Computed values

Compound; Case; Method; Remark; Shortest oxygen–aluminum distance, from the molecule to the surface [Å]; z(Mo, precursor) − z(top heavy atom, undisturbed layer) [Å]; net Bader charge of the adsorbed molecule [e]
amorphous Al2O3 with 7.2 OH per nm²; "MoOCl4 adsorbed on a full inhibitor layer of ethanol (bound by EtOH + OH* → C2H5O* + H2O; 5.4 per nm²), less one molecule per cell,, 1.11 nm² cell"; r2SCAN+rVV10; "one patch of a glass that a learned potential made; the slab has a lower form"; 2.30; 0.0; -0.35